Calculated properties

With DFT-PBEsol, we obtain for trigonal TiSi2C3 (#156) (-0.75% biaxial strain in the (0001) plane) a unit-cell parameter a of 3.125 Å, a c-axis lattice parameter of 15.72 Å, a density of 3.499 g/cm3, an average nearest-neighbor distance of 1.907 Å, a shortest Ti nearest-neighbour distance of 1.965 Å and a largest Ti–ligand distance in the first coordination shell of 2.074 Å.
Calculations on GeCo (Pm-3m) (spins alternating (001) planes) with DFT (LDA) (remark: doubtful: it includes the strain energy of another functional's geometry) yield an energy relative to the ferromagnetically initialized state of 24.87 meV per Co atom.